HfZrMn2Rh2Ge2 (P-4m2) by LC-ωPBE (remark: doubtful: it includes the strain energy of another functional's geometry) -> energy of mixing ΔE_mix (reference states: ZrMnRhGe and HfMnRhGe, both in space group F-43m) -0.445 meV/atom